r2SCAN gives a Σ3(112) twin boundary in Ir with B occupying interstitial position 1 a segregation energy per point defect of -1.41 eV, an interfacial energy of the grain boundary of -0.295 J m⁻², a grain boundary expansion of 0.435 Å and a specific grain boundary resistance of 0.5139 fΩ m².

r2SCAN (VASP, relaxed, force limit: 0.01, spin orbit: False) predicts that the indium impurity occupying silicon site 2 in plane 4, surrounded by 4 Si, at an amorphous Ti0.50Si0.50 contact on silicon (sample 3) has a dopant segregation energy referenced to the bulk of -0.789 eV, an electron injection barrier shift of 0.593 eV and a dopant-induced volume change of 5.44 Å³.

r2SCAN (VASP, relaxed) gives Si0.5Ge0.5 contacted by an amorphous Ti0.33(Si,Ge)0.67 film incorporating antimony on silicon site 13 (adjacent to 4 Ti, 1 Ge and 2 Si, sample 1) a dopant segregation energy referenced to the bulk of -1.11 eV, an electron injection barrier shift of -0.0679 eV and a dopant-induced volume change of 19.1 Å³.

HSE06 (VASP, unrelaxed) predicts that As for Si in plane 4 (site 4, with 4 Si as neighbours) at a contact of amorphous Ti0.50Si0.50 on Si, sample 14 has a dopant segregation energy referenced to the bulk of -0.275 eV and an electron injection barrier shift of -0.671 eV.

PET-MAD (a learned potential, unrelaxed) gives a-Ti0.33(Si,Ge)0.67/Si0.5Ge0.5 (contact sample 3, dopant: Sn on Ge, plane 4, site 3, NN: 2 Ge, 2 Si) a dopant segregation energy referenced to the bulk of -0.232 eV.

kinetic Monte Carlo on PET-MAD (a learned potential) predicts that the O adlayer formed by exposing a monolayer of Pt on Ir(111) to 1000 langmuir of O2 at 700 K has an O_ads coverage of 0.26 ML.

PET-MAD (a learned potential, unrelaxed) predicts that the aluminum impurity occupying silicon site 3 in plane 2, surrounded by 4 Si, at an amorphous Ni0.50Si0.50 contact on silicon (sample 4) has a dopant segregation energy referenced to the bulk of 0.158 eV.

r2SCAN (VASP, relaxed) predicts that Ga for Si in plane 2 (site 2, with 2 Ge and 2 Si as neighbours) at a contact of amorphous Ti0.50(Si,Ge)0.50 on Si0.5Ge0.5, sample 3 has a dopant segregation energy referenced to the bulk of -0.427 eV, an electron injection barrier shift of 0.186 eV and a dopant-induced volume change of -4.84 Å³.